## H2 adsorbed on Ru(0001) precovered with 1.3 dmpd per nm², 1.59 nm² cell, dmpd: 2,4-dimethylpentadienyl
r2SCAN+rVV10//rev-vdW-DF2 results
remark: the same calculation in rev-vdW-DF2 missed its lab check on clean surfaces
adsorption energy E$_{ads}$ (negative = bound): -0.68 eV

## gaseous AsH(NMe2), name: (dimethylamido)hydridoarsenic
ωB97X-D3(BJ) results
central atom–ligand distance d(As–H): 1.522 Å
As–N separation: 1.819 Å
H–As–N angle: 94 °

## alpha-aluminum(III) oxide (R-3c, rhombohedral), W dopant on an Al site ($\mathrm{W_{Al}}$), most stable configuration of each charge state
r²SCAN results
remark: the supercell may bias an open shell's anisotropy; not checked against measurements
dE_f/dε_∥ ((001) biaxial strain, tension positive, charge state +1, E$_{F}$ = E$_{VBM}$): -140 meV/%
minimum ∂E$_{form}$/∂ε over orientations, uniaxial tension along [100] with lateral relaxation, charge state +1, Fermi level at E$_{v}$: -49 meV/%
max ∂E$_{form}$/∂ε for [100] uniaxial stress, tension positive, maximum taken over orientations, charge state q = +1, ε$_{F}$ = VBM: -49 meV/%

## Pd_4 on fully CH$_{3}$-terminated Si(111) (one CH$_{3}$ on each top Si atom), unreacted with the surface
r2SCAN+rVV10 results
remark: this method missed its lab check; a much lower form may have been missed; rests on an intact structure that is metastable against reacting with the surface; the flat form isn't level
energy of the heaped or upright form less the flat-lying form: -1.44 eV

## clean W(110) vs. amorphous SiO$_{2}$ with 4.1 OH/nm², initial uptake of (cyclopentadienyl)tris(dimethylamido)hafnium after the inhibitor 1-hexyne (100 Pa; a layer with a one-molecule gap in each cell wherever it stays), under 10 Pa of precursor
transition-state theory on r2SCAN+rVV10 (no better than guessing on published processes) results
remark: this method missed its lab check on sticking probabilities; first steps on ideal surfaces, not a film's selectivity; one patch of a glass that a learned potential made; the slab has a lower form; this approach missed its lab check on selectivity; uptake on W(110) is rough
base-10 logarithm of the uptake rate on W(110) relative to SiO$_{2}$ at 150 °C: -31.1
base-10 logarithm of the uptake rate on W(110) relative to SiO$_{2}$ at 250 °C: -27.3
base-10 logarithm of the uptake rate on W(110) relative to SiO$_{2}$ at 350 °C: -24.6

## amorphous SiO2 with 4.1 OH per nm², reaction [C5H13O2Si]* + Ru(PhEt)(Et-chd) → [C5H13O2Si]Ru(PhEt)* + Et-chd (Ru(PhEt)(Et-chd) = (1-ethyl-1,4-cyclohexadiene)(ethylbenzene)ruthenium) at a full inhibitor layer of trimethoxy(propyl)silane (bound by Si(nPr)(OMe)3 + H* → SiC5H13O2* + CH4O; 2.8 per nm²), less one molecule per cell,, 1.45 nm² cell
rev-vdW-DF2//r2SCAN+rVV10 results
remark: not checked against measurements; from a constrained structure, not a true saddle; one patch of a glass that a learned potential made; the constraint may raise the top; the products lie above the transition state; the slab has a lower form
TS energy relative to separated reactants: 2.21 eV

## amorphous InGaZnO4, O atom (bonded to 1 In, 2 Ga and 1 Zn; 2.65 Å from the defect) at an O vacancy holding two H (charge +2; as one H on metal and a hydroxyl; the missing O was bonded to 3 In and 1 Zn; nearest metals Zn at 1.7 Å, In at 2.2 Å, In at 2.3 Å, In at 2.5 Å and Zn at 3.0 Å)
HSE06 on r2SCAN geometries results
remark: such values missed their lab check; a learned potential made the glass
C_Q (e²qQ/h) of ¹⁷O: 1.36 MHz

## amorphous In-Ga-Zn oxide (In:Ga:Zn = 2:1:2), In atom (bonded to 5 O and 1 H; to 6 O without the defect; 2.12 Å from the defect) at an O vacancy holding one H (charge +1; as H on metal; the missing O was bonded to 3 In and 1 Ga; nearest metals Ga at 1.9 Å, In at 2.2 Å, In at 2.4 Å, In at 2.5 Å and Ga at 3.4 Å)
LAK on r2SCAN geometries results
remark: such values missed their lab check, which had only other elements; a learned potential made the glass
QCC C_Q for In-115: -185 MHz

## the gas-phase silylation ScCp3 + SiH4 → Sc(SiH3)Cp2 + CpH
ωB97X-D3(BJ) results
activation entropy ΔS‡ at 298 K and 1 bar for the singlet pathway from isolated reactants: -140.5 J/(mol K)
zero-point energy correction to the activation enthalpy from separated reactants (singlet pathway): 0.5 kJ/mol

## AuAl2 (Fm-3m), fluorite-type structure, in tension along [111], other stresses relaxed
r²SCAN results
remark: not checked against measurements
nominal tensile strain at the stress maximum: 22.5 %

## amorphous Si3N4 with 4.3 NH2 and 4.3 NH per nm², reaction N-H* + Ru(EtCp)2 → N-Ru(EtCp)* + EtCpH (Ru(EtCp)2 = bis(ethylcyclopentadienyl)ruthenium) at a full inhibitor layer of HCOOH (bound by HCOOH + NH2* → CHO2* + NH3; 4.3 per nm²), less one molecule per cell,, 1.16 nm² cell
ωB97M-V//r2SCAN+rVV10 results
remark: not checked against measurements; its edge-sharing tetrahedra may be unusually reactive; one patch of a glass that a learned potential made; the slab has a lower form
reaction energy from the separated reactants to the adsorbed products: 0.97 eV

## a-In-Ga-O (cation ratio In:Ga = 1:1), O atom (bonded to 3 In; to 3 In and 1 Ga without the defect; 2.95 Å from the defect) at an O vacancy holding one H (charge -1; as H on metal; the missing O was bonded to 3 In; nearest metals In at 1.6 Å, In at 2.1 Å, Ga at 3.1 Å, In at 3.5 Å and In at 3.6 Å)
HSE06 on r2SCAN geometries results
remark: such values missed their lab check; a learned potential made the glass; it may ionize in a larger cell; metals trap two of the electrons, and in HSE06 such forms are almost never as stable as charge +1
C_Q (e²qQ/h) of ¹⁷O: 4.91 MHz

## CrB-type NbB (Cmcm), r2SCAN structure, axes c < a < b
r2SCAN with spin–orbit coupling results
Sharvin conductance per unit area through the (001) plane: 0.562 ×10¹⁵ S/m²
Sharvin conductance per unit area through the (100) plane: 0.441 ×10¹⁵ S/m²
Sharvin conductance per unit area through the (010) plane: 0.552 ×10¹⁵ S/m²
Sharvin conductance per unit area through the (110) plane: 0.457 ×10¹⁵ S/m²
Sharvin conductance per unit area through the (101) plane: 0.492 ×10¹⁵ S/m²
Sharvin conductance per unit area through the (011) plane: 0.562 ×10¹⁵ S/m²

## NiSi(010) (clean surface, Pnma indexing, b = shortest axis), Cl atom (bonded to Mo, and to Ni of the surface) of intact adsorbed MoO2Cl2, surface coverage 0.89 nm⁻²
r2SCAN ΔSCF on r2SCAN+rVV10 geometries results
remark: not checked against measurements; the thin slab distorts; the surface is metastable, as it has a lower form
Cl 2p3/2 XPS chemical shift referenced to Cl bonded to Mo in the free MoO$_{2}$Cl$_{2}$ molecule after addition of the adsorbate-free surface's work function: -3.23 eV
Cl 2p3/2 initial-state shift vs. Mo-bound Cl in MoO$_{2}$Cl$_{2}$(g), adsorbate-free surface work function added: -0.64 eV
Cl 2p3/2 final-state shift (screening part only) vs. Mo-bonded Cl in MoO$_{2}$Cl$_{2}$(g), after adding the adsorbate-free surface work function: -2.59 eV

## tetragonal BaTiO$_{3}$(001) thin film (space group P4mm) with silver (001) top and bottom electrodes shorted together, 16 cation planes thick, ending in TiO2 below and BaO above, fcc Ag strained to fit the film, abrupt single-domain model, polarized toward the top interface, reached by spontaneous reversal from the opposite polarity, planes counted from the interface that the polarization points away from
r2SCAN+rVV10 results
remark: not checked against measurements
average Bader charge of the cations in cation plane 7: 2.28 e
average Bader charge of the cations in cation plane 8: 1.56 e
average Bader charge of the cations in cation plane 9: 2.29 e
average Bader charge of the cations in cation plane 10: 1.56 e
average Bader charge of the cations in cation plane 11: 2.29 e
average Bader charge of the cations in cation plane 12: 1.56 e

## gas-phase abstraction Ru(cymene)(chd) + H → Ru(cyclo[C(CH(CH3)2)CHCHC(CH2)CHCH])(chd) + H2, chd: 1,3-cyclohexadiene, cymene: p-cymene
PW6B95-D3(BJ)//ωB97X-D3(BJ) results
remark: the same calculation in ωB97M-V missed its lab check on activation energies
ΔH‡(298 K) relative to separated reactants on the doublet surface: 13.6 kJ/mol

## indium–lutetium neutral-atom pair in isolation, lowest electronic state found, unrestricted calculation
scalar-relativistic r2SCAN results
difference between the numbers of majority- and minority-spin electrons at 0.4 Å: 4
difference between the numbers of majority- and minority-spin electrons at 0.45 Å: 4
difference between the numbers of majority- and minority-spin electrons at 0.5 Å: 4
difference between the numbers of majority- and minority-spin electrons at 0.6 Å: 6
difference between the numbers of majority- and minority-spin electrons at 0.7 Å: 4
difference between the numbers of majority- and minority-spin electrons at 0.8 Å: 4

## gaseous dichlorodioxochromium (CrO2Cl2), Cr atom (bonded to 2 O and 2 Cl), isolated molecule
PBEsol ΔSCF on r2SCAN+rVV10 geometries results
remark: its calibration, in a metal, may not carry over; functionals disagree widely; less sure for a transition metal in a compound
Cr 2p3/2 XPS binding energy on the vacuum scale with single-line experimental calibration: 586.28 eV

## the gas-phase dissociative ionization e⁻ + GaH3(NCMe) → GaH3 + MeCN⁺ + 2 e⁻, NCMe: acetonitrile
B2GP-PLYP-D3(BJ)//ωB97X-D3(BJ) results
remark: not checked against measurements
thermodynamic threshold energy at 0 K: 12.68 eV

## P-doped silica glass (PSG, atomic P/Si = 1/8, Si$_{32}$P$_{4}$O$_{74}$ supercell), reaction P-O + HCl → P-Cl + H-O of one molecule with one P-O bond, at one 1.58 Å bond picked for a low product, with the attacked P bonded to 4 O, and the leaving O to 1 P and 1 Si at an angle of 143° to the bond, before the molecule comes
r2SCAN+rVV10 results
remark: the glass is a bond-switching model
Bader charge on the attacked P atom: 3.77 e
net Bader charge on the departing O: -1.61 e

## Y$_{2}$Pd$_{2}$In (P4/mbm, tetragonal), at the r2SCAN equilibrium geometry
GGA-PBEsol results
Sharvin conductance per unit area through the (001) plane: 0.432 ×10¹⁵ S/m²
Sharvin conductance per unit area through the (100) plane: 0.371 ×10¹⁵ S/m²
Sharvin conductance per unit area through the (110) plane: 0.375 ×10¹⁵ S/m²
Sharvin conductance per unit area through the (101) plane: 0.454 ×10¹⁵ S/m²
Sharvin conductance per unit area through the (111) plane: 0.461 ×10¹⁵ S/m²

## surface-bound MoI$_{2}$ on (10-11)-oriented hexagonal MoSi$_{2}$ with silicon termination
rev-vdW-DF2 results
remark: this method missed its lab check
E$_{form}$ (ref. Mo(s), HI(g), H$_{2}$(g)): -2.44 eV

## gaseous SiCl3(NCO), name: trichloro(isocyanato)silane
ωB97X-D3(BJ) results
central atom–ligand distance d(Si–Cl): 2.021 Å
Si–N separation: 1.686 Å
Cl–Si–Cl angle: 109 °
smallest ∠(Cl–Si–N): 109 °
largest Cl–Si–N bond angle: 110 °

## gas-phase oxygen atom transfer (OAT) reaction of Co(CO)2(NO) with N2O forming CoO(CO)2(NO) and N2
ωB97X-D3(BJ) results
remark: spin-contaminated
transition-state entropy at 298 K and 1 bar (relative to the separated reactants, triplet path, step 1 of 2): -126.8 J/(mol K)
zero-point contribution to the transition-state enthalpy (relative to the separated reactants, triplet path, step 1 of 2): -8.1 kJ/mol